C1 Ga2 La4 (space group #139) was studied in r²SCAN, where its sunlight absorbed by an opaque piece equals 45 %, its daylight through a 10 nm film equals 22 %, its width of hyperbolic range equals 0.00 eV and its mean interband ε2 from 800 to 2500 nm equals 27. Ca1 Ge2 Sr1 Zn2 (space group #164) was studied in r²SCAN, where its sunlight absorbed by an opaque piece equals 50 %, its daylight through a 10 nm film equals 17 %, its width of hyperbolic range equals 0.00 eV and its mean interband ε2 from 800 to 2500 nm equals 7.7. Ba3 Bi2 O9 Th1 (space group #164) was studied in r²SCAN, where its sunlight absorbed by an opaque piece equals 81 %, its daylight through a 10 nm film equals 88 %, its width of hyperbolic range equals 0.00 eV and its mean interband ε2 from 800 to 2500 nm equals 6.4. Within r²SCAN, CaBiMgO4 (space group Imma) is found to have a sunlight absorbed by an opaque piece of 81 %, a daylight through a 10 nm film of 95 %, a width of hyperbolic range of 0.58 eV and a mean interband ε2 from 800 to 2500 nm of 2.4. Ga2 Te1 Y4 (space group #122) was studied in r²SCAN, where its sunlight absorbed by an opaque piece equals 50 %, its daylight through a 10 nm film equals 37 %, its width of hyperbolic range equals 0.00 eV and its mean interband ε2 from 800 to 2500 nm equals 33. ZrTe (space group P-6m2) was studied in r²SCAN, where its sunlight absorbed by an opaque piece equals 54 %, its daylight through a 10 nm film equals 31 %, its width of hyperbolic range equals 0.00 eV and its mean interband ε2 from 800 to 2500 nm equals 21. Within r2SCAN+rVV10, Se3 Sn1 (space group #11) is found to have a sunlight absorbed by an opaque piece of 49 %, a daylight through a 10 nm film of 28 %, a width of hyperbolic range of 0.00 eV and a mean interband ε2 from 800 to 2500 nm of 26. Within r2SCAN+rVV10, S2 Se3 Sn6 Te1 (space group #12) is found to have a sunlight absorbed by an opaque piece of 49 %, a daylight through a 10 nm film of 17 %, a width of hyperbolic range of 0.00 eV and a mean interband ε2 from 800 to 2500 nm of 13. Within r²SCAN, PdPt2Se4 (space group Fd-3m) is found to have a sunlight absorbed by an opaque piece of 48 %, a daylight through a 10 nm film of 23 % and a mean interband ε2 from 800 to 2500 nm of 20. Pb1 Se3 Sn2 (space group #164) was studied in r2SCAN+rVV10, where its sunlight absorbed by an opaque piece equals 44 %, its daylight through a 10 nm film equals 11 %, its width of hyperbolic range equals 0.00 eV and its mean interband ε2 from 800 to 2500 nm equals 14. Ca1 In2 Ir4 Sn4 (space group #121) was studied in r²SCAN, where its sunlight absorbed by an opaque piece equals 54 %, its daylight through a 10 nm film equals 23 %, its width of hyperbolic range equals 0.00 eV and its mean interband ε2 from 800 to 2500 nm equals 9.0. Within r²SCAN, Si1 Sr2 Zn1 (space group #11) is found to have a sunlight absorbed by an opaque piece of 52 %, a daylight through a 10 nm film of 35 %, a width of hyperbolic range of 0.00 eV and a mean interband ε2 from 800 to 2500 nm of 18.